Computed values

crystal & symmetry & case & functional & remark & result \\
\hline
hexagonal close-packed aluminum & - & - & GGA-PBE & - & DOS within ~0.2 eV of E$_F$ 0.413 states/eV per atom; mean carrier speed at the Fermi energy 15.16 10⁵ m/s \\
GeSi2C2Sn & Cm & - & GGA-PBEsol & - & DOS within ~0.2 eV of E$_F$ 0.097 states/eV per atom \\
CaBAs & C2/m & - & r²SCAN & - & DOS within ~0.2 eV of E$_F$ 0.706 states/eV per atom \\
LiSc (100) surface & P4/nmm, #129 & t$_{film}$ = 4.8 Å & GGA-PBEsol & - & DOS within ~0.2 eV of E$_F$ 1.200 states/eV per atom \\
ZrTiSi$_4$ (010) surface & Amm2, #38 & t$_{film}$ = 7.1 Å & optB88-vdW & - & DOS within ~0.2 eV of E$_F$ 0.639 states/eV per atom \\
epsilon-Cu$_3$Sn (100) surface & Pmmn, #59 & t$_{film}$ = 4.3 Å & r2SCAN+rVV10 & - & DOS within ~0.2 eV of E$_F$ 0.487 states/eV per atom \\
NiFe (11-20) surface & R-3m, #166 & t$_{film}$ = 4.9 Å & GGA-PBEsol & - & DOS within ~0.2 eV of E$_F$ 1.052 states/eV per atom; spin polarization ratio near the Fermi energy -63.53 %; maximum site-projected spin moment 2.922 Bohr magnetons \\
AuCd-type MoIr (100) surface & - & t$_{film}$ = 8.9 Å & r2SCAN+rVV10 & - & DOS within ~0.2 eV of E$_F$ 0.837 states/eV per atom \\
kagome iron germanide (10-10) surface & - & t$_{film}$ = 15.6 Å & GGA-PBEsol & - & DOS within ~0.2 eV of E$_F$ 0.841 states/eV per atom; spin polarization ratio near the Fermi energy -37.12 %; maximum site-projected spin moment 1.704 Bohr magnetons \\
TiTaRu$_2$ & P4/mmm, #123 & - & GGA-PBEsol & - & DOS within ~0.2 eV of E$_F$ 0.780 states/eV per atom; mean carrier speed at the Fermi energy 3.309 10⁵ m/s \\
eta-AuSn$_4$ (001) surface & Ccce, #68 & t$_{film}$ = 9.8 Å & optB88-vdW & - & DOS within ~0.2 eV of E$_F$ 0.494 states/eV per atom \\
Si$_2$CGe & P3m1, #156 & - & DFT-LDA & - & DOS within ~0.2 eV of E$_F$ 0.171 states/eV per atom \\
FeSi-type PtAl & - & - & r²SCAN & doubtful & DOS within ~0.2 eV of E$_F$ 0.174 states/eV per atom \\
calcium copper oxychloride (Ca$_2$CuO$_2$Cl$_2$) & I4/mmm, #139 & (100) surface, t$_{film}$ = 5.7 Å & GGA-PBE & doubtful & DOS within ~0.2 eV of E$_F$ 0.278 states/eV per atom \\
NaGa4 & - & (100) film, about 8 Å thick, with Si for the outermost Ga & GGA-PBEsol & doubtful & DOS within ~0.2 eV of E$_F$ 0.301 states/eV per atom \\
C54 TiGe2 & Fddd & (001) surface, 8.7 Å film & DFT-LDA & - & DOS within ~0.2 eV of E$_F$ 0.927 states/eV per atom \\